amorphous phase of In-Ga-Zn-O with 1:4:1 cation stoichiometry, O atom (neighbours Ga at 1.84 Å (which has 4 O), Ga at 1.86 Å (4 O), Ga at 2.05 Å (5 O), In at 2.50 Å (7 O)), defect-free, quenched sample 5, 1 eV broadening, energy scale calibrated to ZnO's measured peak; r²SCAN with half a core hole (remark: not checked against measurements; a learned potential made the glass); absolute height of the 1st of 2 peaks in the oxygen K-edge absorption spectrum 1.71 Mb; O K-edge XANES peak height (absolute cross section, 2nd of 2 peaks) 0.80 Mb
low-density amorphous structure of InGaZnO4 at 4.75 grams per cubic centimetre, O atom (neighbours Zn at 1.84 Å (which has 3 O), Zn at 1.91 Å (4 O), In at 2.02 Å (4 O)), defect-free, quenched sample 6, rearranged to a lower form, 1 eV broadening, energy scale calibrated to ZnO's measured peak; r²SCAN with half a core hole (remark: not checked against measurements; a learned potential made the glass); absolute height of the 1st of 3 peaks in the oxygen K-edge absorption spectrum 1.15 Mb; O K-edge XANES peak height (absolute cross section, 2nd of 3 peaks) 0.94 Mb; maximum cross-section of the 3rd of 3 peaks in the O K-edge absorption spectrum 0.56 Mb
amorphous In-Ga mixed oxide with a molar In-to-Ga ratio of 1:5, O atom (neighbours Ga at 1.85 Å (which has 5 O), Ga at 1.88 Å (4 O), Ga at 2.10 Å (5 O)), defect-free, quenched sample 6, 1 eV broadening, energy scale calibrated to ZnO's measured peak; r²SCAN with a full core hole (remark: not checked against measurements; a learned potential made the glass); absolute height of the 1st of 2 peaks in the oxygen K-edge absorption spectrum 1.20 Mb; O K-edge XANES peak height (absolute cross section, 2nd of 2 peaks) 0.91 Mb
amorphous phase of In-Ga-Zn-O with 3:1:2 cation stoichiometry, O atom (neighbours Ga at 1.99 Å (which has 5 O), Ga at 2.02 Å (5 O), Zn at 2.12 Å (4 O), In at 2.25 Å (6 O)), defect-free, quenched sample 7, 1 eV broadening, energy scale calibrated to ZnO's measured peak; r²SCAN with a full core hole (remark: not checked against measurements; a learned potential made the glass); absolute height of the 1st of 3 peaks in the oxygen K-edge absorption spectrum 1.11 Mb; O K-edge XANES peak height (absolute cross section, 2nd of 3 peaks) 0.65 Mb; maximum cross-section of the 3rd of 3 peaks in the O K-edge absorption spectrum 0.49 Mb
amorphous In-Ga-Zn oxide (In:Ga:Zn = 5:1:3), O atom (of a hydroxyl; neighbours In at 2.18 Å (which has 5 O), In at 2.20 Å (6 O), Zn at 2.38 Å (5 O); H at 0.998 Å; 1.0 Å from the defect) at interstitial H (charge +1; as a hydroxyl; nearest metals Zn at 2.4 Å, Ga at 2.4 Å, In at 2.4 Å, In at 2.5 Å and Zn at 2.6 Å), 1 eV broadening, energy scale calibrated to ZnO's measured peak; r²SCAN with half a core hole (remark: not checked against measurements; a learned potential made the glass); absolute height of the 1st of 3 peaks in the oxygen K-edge absorption spectrum 0.92 Mb; O K-edge XANES peak height (absolute cross section, 2nd of 3 peaks) 1.26 Mb; maximum cross-section of the 3rd of 3 peaks in the O K-edge absorption spectrum 1.26 Mb
amorphous Ga-Zn mixed oxide with a molar Ga-to-Zn ratio of 2:1, O atom (neighbours Ga at 1.81 Å (which has 4 O), Ga at 1.85 Å (4 O), Zn at 2.00 Å (4 O)), defect-free, quenched sample 7, 1 eV broadening, energy scale calibrated to ZnO's measured peak; r²SCAN with half a core hole (remark: not checked against measurements; a learned potential made the glass); absolute height of the 1st of 3 peaks in the oxygen K-edge absorption spectrum 1.03 Mb; O K-edge XANES peak height (absolute cross section, 2nd of 3 peaks) 0.93 Mb; maximum cross-section of the 3rd of 3 peaks in the O K-edge absorption spectrum 0.43 Mb
amorphous In-Zn oxide (In:Zn = 1:5), O atom (neighbours Zn at 1.93 Å (which has 4 O), Zn at 1.96 Å (4 O), Zn at 2.00 Å (4 O), In at 2.15 Å (5 O)), defect-free, quenched sample 3, 1 eV broadening, energy scale calibrated to ZnO's measured peak; r²SCAN with a full core hole (remark: not checked against measurements; a learned potential made the glass); absolute height of the 1st of 5 peaks in the oxygen K-edge absorption spectrum 0.83 Mb; O K-edge XANES peak height (absolute cross section, 2nd of 5 peaks) 0.89 Mb; maximum cross-section of the 3rd of 5 peaks in the O K-edge absorption spectrum 1.06 Mb; O K-edge XAS peak cross-section (peak 4 of 5) 0.55 Mb; O K-edge XAS peak cross-section (peak 5 of 5) 0.49 Mb
amorphous In-Ga-Zn oxide (In:Ga:Zn = 2:3:1), O atom (neighbours Ga at 1.83 Å (which has 4 O), Ga at 1.84 Å (4 O), Zn at 2.35 Å (5 O), In at 2.37 Å (6 O)), defect-free, quenched sample 1, 1 eV broadening, energy scale calibrated to ZnO's measured peak; r²SCAN with half a core hole (remark: not checked against measurements; a learned potential made the glass); absolute height of the 1st of 4 peaks in the oxygen K-edge absorption spectrum 1.05 Mb; O K-edge XANES peak height (absolute cross section, 2nd of 4 peaks) 1.29 Mb; maximum cross-section of the 3rd of 4 peaks in the O K-edge absorption spectrum 0.97 Mb; O K-edge XAS peak cross-section (peak 4 of 4) 0.35 Mb
amorphous phase of In-Ga-Zn-O with 3:2:1 cation stoichiometry, O atom (neighbours In at 2.08 Å (which has 4 O), In at 2.10 Å (6 O), In at 2.11 Å (5 O), In at 2.23 Å (6 O); 2.82 Å from the defect) at an O vacancy (charge +2; the missing O was bonded to 4 In; nearest metals In at 2.4 Å, In at 2.6 Å, In at 2.6 Å, In at 2.7 Å and Ga at 3.8 Å), 1 eV broadening, energy scale calibrated to ZnO's measured peak; r²SCAN with half a core hole (remark: not checked against measurements; a learned potential made the glass); absolute height of the 1st of 3 peaks in the oxygen K-edge absorption spectrum 0.82 Mb; O K-edge XANES peak height (absolute cross section, 2nd of 3 peaks) 0.97 Mb; maximum cross-section of the 3rd of 3 peaks in the O K-edge absorption spectrum 0.87 Mb
amorphous In-Zn mixed oxide with a molar In-to-Zn ratio of 1:3, O atom (neighbours Zn at 1.97 Å (which has 4 O), Zn at 2.02 Å (4 O), Zn at 2.04 Å (4 O), In at 2.22 Å (6 O)), defect-free, quenched sample 5, 1 eV broadening, energy scale calibrated to ZnO's measured peak; LAK with a full core hole on r²SCAN geometries (remark: not checked against measurements; a learned potential made the glass); absolute height of the 1st of 2 peaks in the oxygen K-edge absorption spectrum 1.14 Mb; O K-edge XANES peak height (absolute cross section, 2nd of 2 peaks) 0.42 Mb
amorphous In-Ga oxide (In:Ga = 1:2), O atom (neighbours Ga at 1.84 Å (which has 5 O), Ga at 1.88 Å (5 O), In at 2.04 Å (5 O)), defect-free, quenched sample 1, 1 eV broadening, energy scale calibrated to ZnO's measured peak; r²SCAN with a full core hole (remark: not checked against measurements; a learned potential made the glass); absolute height of the 1st of 3 peaks in the oxygen K-edge absorption spectrum 0.61 Mb; O K-edge XANES peak height (absolute cross section, 2nd of 3 peaks) 1.20 Mb; maximum cross-section of the 3rd of 3 peaks in the O K-edge absorption spectrum 0.34 Mb
amorphous Ga-Zn mixed oxide with a molar Ga-to-Zn ratio of 1:2, O atom (neighbours Zn at 1.90 Å (which has 4 O), Ga at 1.97 Å (5 O), Zn at 2.02 Å (4 O), Zn at 2.24 Å (4 O)), defect-free, quenched sample 2, 1 eV broadening, energy scale calibrated to ZnO's measured peak; r²SCAN with half a core hole (remark: not checked against measurements; a learned potential made the glass); absolute height of the 1st of 2 peaks in the oxygen K-edge absorption spectrum 1.21 Mb; O K-edge XANES peak height (absolute cross section, 2nd of 2 peaks) 0.59 Mb
amorphous phase of In-Ga-Zn-O with 1:3:2 cation stoichiometry, O atom (neighbours Ga at 1.93 Å (which has 4 O), Zn at 2.02 Å (4 O), Zn at 2.02 Å (4 O), In at 2.11 Å (4 O); 3.98 Å from the defect) at an O vacancy (charge 0; the missing O was bonded to 1 In, 2 Ga and 1 Zn; nearest metals In at 1.6 Å, Ga at 2.0 Å, Zn at 2.1 Å, Ga at 2.2 Å and Zn at 3.6 Å), 1 eV broadening, energy scale calibrated to ZnO's measured peak; r²SCAN with a full core hole (remark: not checked against measurements; a learned potential made the glass); absolute height of the 1st of 4 peaks in the oxygen K-edge absorption spectrum 0.93 Mb; O K-edge XANES peak height (absolute cross section, 2nd of 4 peaks) 1.10 Mb; maximum cross-section of the 3rd of 4 peaks in the O K-edge absorption spectrum 0.71 Mb; O K-edge XAS peak cross-section (peak 4 of 4) 0.54 Mb
amorphous phase of In-Ga-Zn-O with 4:1:1 cation stoichiometry, O atom (of a hydroxyl; neighbours Ga at 1.92 Å (which has 5 O), In at 2.08 Å (5 O); H at 0.980 Å; 0.98 Å from the defect) at interstitial H (charge +1; as a hydroxyl; nearest metals Zn at 2.3 Å, Ga at 2.5 Å, In at 2.6 Å, In at 3.4 Å and In at 3.4 Å), 1 eV broadening, energy scale calibrated to ZnO's measured peak; r²SCAN with a full core hole (remark: not checked against measurements; a learned potential made the glass; includes a lasting rearrangement of the glass); height of the only peak in the O K-edge absorption cross-section 1.20 Mb
amorphous Ga-Zn oxide (Ga:Zn = 1:1), O atom (neighbours Ga at 1.86 Å (which has 4 O), Ga at 1.87 Å (4 O), Zn at 1.96 Å (4 O)), defect-free, quenched sample 1, 1 eV broadening, energy scale calibrated to ZnO's measured peak; r²SCAN with a full core hole (remark: not checked against measurements; a learned potential made the glass); absolute height of the 1st of 2 peaks in the oxygen K-edge absorption spectrum 1.28 Mb; O K-edge XANES peak height (absolute cross section, 2nd of 2 peaks) 0.75 Mb
amorphous In-Ga-Zn oxide (In:Ga:Zn = 1:3:6), O atom (of a hydroxyl; neighbours Ga at 1.96 Å (which has 5 O), Zn at 2.00 Å (4 O); H at 0.976 Å; 0.98 Å from the defect) at interstitial H (charge +1; as a hydroxyl; nearest metals Ga at 2.4 Å, Zn at 2.6 Å, Zn at 2.6 Å, Ga at 2.8 Å and Zn at 3.1 Å), 1 eV broadening, energy scale calibrated to ZnO's measured peak; LAK with a full core hole on r²SCAN geometries (remark: not checked against measurements; a learned potential made the glass); absolute height of the 1st of 3 peaks in the oxygen K-edge absorption spectrum 1.29 Mb; O K-edge XANES peak height (absolute cross section, 2nd of 3 peaks) 1.24 Mb; maximum cross-section of the 3rd of 3 peaks in the O K-edge absorption spectrum 0.51 Mb
amorphous In-Zn mixed oxide with a molar In-to-Zn ratio of 1:2, O atom (of a hydroxyl; neighbours In at 2.15 Å (which has 6 O), In at 2.16 Å (5 O); H at 1.005 Å; 1.01 Å from the defect) at interstitial H (charge +1; as a hydroxyl; nearest metals Zn at 2.2 Å, In at 2.5 Å, In at 2.7 Å, Zn at 2.8 Å and Zn at 2.9 Å), 1 eV broadening, energy scale calibrated to ZnO's measured peak; r²SCAN with a full core hole (remark: not checked against measurements; a learned potential made the glass); absolute height of the 1st of 3 peaks in the oxygen K-edge absorption spectrum 0.72 Mb; O K-edge XANES peak height (absolute cross section, 2nd of 3 peaks) 1.40 Mb; maximum cross-section of the 3rd of 3 peaks in the O K-edge absorption spectrum 0.36 Mb
amorphous In-Ga-Zn oxide (In:Ga:Zn = 5:1:6), O atom (of a hydroxyl; neighbours In at 2.12 Å (which has 5 O), In at 2.14 Å (5 O), In at 2.63 Å (6 O); H at 0.991 Å; 0.99 Å from the defect) at interstitial H (charge +1; as a hydroxyl; nearest metals Ga at 2.6 Å, In at 2.7 Å, In at 2.8 Å, In at 2.9 Å and Zn at 3.3 Å), 1 eV broadening, energy scale calibrated to ZnO's measured peak; r²SCAN with half a core hole (remark: not checked against measurements; a learned potential made the glass); absolute height of the 1st of 4 peaks in the oxygen K-edge absorption spectrum 0.75 Mb; O K-edge XANES peak height (absolute cross section, 2nd of 4 peaks) 1.38 Mb; maximum cross-section of the 3rd of 4 peaks in the O K-edge absorption spectrum 0.46 Mb; O K-edge XAS peak cross-section (peak 4 of 4) 0.39 Mb
amorphous Ga-Zn oxide (Ga:Zn = 1:5), O atom (neighbours Zn at 1.82 Å (which has 3 O), Zn at 2.00 Å (4 O), Zn at 2.06 Å (4 O), Zn at 2.16 Å (4 O); 2.46 Å from the defect) at an O vacancy (charge +2; the missing O was bonded to 4 Zn; nearest metals Zn at 2.1 Å, Zn at 2.3 Å, Zn at 2.3 Å, Zn at 2.4 Å and Zn at 2.9 Å), 1 eV broadening, energy scale calibrated to ZnO's measured peak; r²SCAN with a full core hole (remark: not checked against measurements; a learned potential made the glass); absolute height of the 1st of 5 peaks in the oxygen K-edge absorption spectrum 0.90 Mb; O K-edge XANES peak height (absolute cross section, 2nd of 5 peaks) 0.81 Mb; maximum cross-section of the 3rd of 5 peaks in the O K-edge absorption spectrum 0.86 Mb; O K-edge XAS peak cross-section (peak 4 of 5) 0.47 Mb; O K-edge XAS peak cross-section (peak 5 of 5) 0.50 Mb
amorphous In-Ga-Zn oxide (In:Ga:Zn = 2:2:1), O atom (neighbours Ga at 1.81 Å (which has 4 O), Ga at 1.95 Å (5 O), Zn at 2.08 Å (5 O)), defect-free, quenched sample 6, 1 eV broadening, energy scale calibrated to ZnO's measured peak; r²SCAN with half a core hole (remark: not checked against measurements; a learned potential made the glass); absolute height of the 1st of 2 peaks in the oxygen K-edge absorption spectrum 1.30 Mb; O K-edge XANES peak height (absolute cross section, 2nd of 2 peaks) 0.72 Mb
amorphous phase of In-Ga-Zn-O with 2:1:1 cation stoichiometry, O atom (neighbours Ga at 1.89 Å (which has 4 O), In at 2.09 Å (5 O), In at 2.11 Å (5 O)), defect-free, quenched sample 6, 1 eV broadening, energy scale calibrated to ZnO's measured peak; r²SCAN with half a core hole (remark: not checked against measurements; a learned potential made the glass); absolute height of the 1st of 2 peaks in the oxygen K-edge absorption spectrum 0.87 Mb; O K-edge XANES peak height (absolute cross section, 2nd of 2 peaks) 1.16 Mb
amorphous phase of In-Ga-Zn-O with 4:2:3 cation stoichiometry, O atom (neighbours Ga at 1.86 Å (which has 4 O), Zn at 1.99 Å (4 O), In at 2.12 Å (6 O), Zn at 2.13 Å (4 O)), defect-free, quenched sample 6, 1 eV broadening, energy scale calibrated to ZnO's measured peak; LAK with a full core hole on r²SCAN geometries (remark: not checked against measurements; a learned potential made the glass); absolute height of the 1st of 3 peaks in the oxygen K-edge absorption spectrum 1.08 Mb; O K-edge XANES peak height (absolute cross section, 2nd of 3 peaks) 1.09 Mb; maximum cross-section of the 3rd of 3 peaks in the O K-edge absorption spectrum 0.39 Mb
amorphous In-Ga-Zn oxide (In:Ga:Zn = 1:2:1), O atom (neighbours Ga at 1.85 Å (which has 4 O), Ga at 1.87 Å (5 O), Zn at 2.00 Å (4 O), Ga at 2.14 Å (5 O)), defect-free, quenched sample 7, 1 eV broadening, energy scale calibrated to ZnO's measured peak; LAK with a full core hole on r²SCAN geometries (remark: not checked against measurements; a learned potential made the glass); absolute height of the 1st of 3 peaks in the oxygen K-edge absorption spectrum 1.08 Mb; O K-edge XANES peak height (absolute cross section, 2nd of 3 peaks) 1.00 Mb; maximum cross-section of the 3rd of 3 peaks in the O K-edge absorption spectrum 0.48 Mb
amorphous In-Ga oxide (In:Ga = 1:1), O atom (neighbours Ga at 1.88 Å (which has 4 O), In at 2.08 Å (4 O), In at 2.13 Å (4 O); 2.35 Å from the defect) at an O vacancy (charge 0; the missing O was bonded to 3 In and 1 Ga; nearest metals In at 1.6 Å, In at 2.0 Å, Ga at 2.4 Å, In at 2.4 Å and In at 3.7 Å), 1 eV broadening, energy scale calibrated to ZnO's measured peak; LAK with a full core hole on r²SCAN geometries (remark: not checked against measurements; a learned potential made the glass); absolute height of the 1st of 2 peaks in the oxygen K-edge absorption spectrum 0.93 Mb; O K-edge XANES peak height (absolute cross section, 2nd of 2 peaks) 0.74 Mb